formula, space group, case, theory, remark, result
Sr2HgP2, Cmc2_1, -, HSE, -, theoretical largest gap near EF 1.040 eV; theoretical ε(lowest unoccupied) − ε(highest occupied) 1.040 eV
ordered Zr2Ge0.5Si0.5(1 0 1) surface, P4/mcc, 4.1 Å film, r2SCAN+SOC, doubtful: it includes the strain energy of another functional's geometry, surface energy σ 2.0 J m⁻²